Relaxed structures from a DFT study of the gas-phase abstraction Nb(CH3)3Cl2 + NH2 → Nb(CH2)(CH3)2Cl2 + NH3

They can include metastable forms and fragments. Learned potentials proposed many of the starting structures.

The products' complex (3 C, 2 Cl, 11 H, 1 N and 1 Nb atoms, doublet), relaxed in ωB97X-D3(BJ):
18
pbc="F F F"
Nb 0.611 0.006 0.67
C -1.321 -0.572 1.511
H -1.28 -1.65 1.738
H -1.344 -0.025 2.471
H -2.244 -0.34 0.962
C -0.582 1.653 0.127
H -1.149 -0.472 -1.552
H -0.156 2.665 0.226
H -1.594 1.678 -0.304
C 1.624 0.593 -1.166
H 1.06 0.82 -2.081
H 2.343 -0.224 -1.363
H 2.204 1.488 -0.884
Cl 1.835 1.074 2.296
Cl 1.458 -2.215 0.858
N -0.526 -1.109 -1.067
H -1.072 -1.882 -0.702
H 0.134 -1.486 -1.74

The reactants' complex (3 C, 2 Cl, 11 H, 1 N and 1 Nb atoms, doublet), relaxed in ωB97X-D3(BJ):
18
pbc="F F F"
Nb -0.584 -0.243 0.584
C -1.02 -1.396 -1.228
H -2.047 -1.17 -1.55
H -0.993 -2.411 -0.792
H -0.331 -1.348 -2.08
C 1.475 -0.772 0.045
H 2.113 -0.611 0.931
H 1.926 -0.234 -0.802
H 1.496 -1.851 -0.184
C 0.444 1.533 1.376
H 0.747 1.11 2.352
H -0.29 2.334 1.543
H 1.329 1.922 0.859
Cl -2.713 0.784 0.669
Cl -0.645 -1.766 2.318
N -0.343 1.124 -1.06
H 0.498 1.213 -1.624
H -1.061 1.781 -1.357
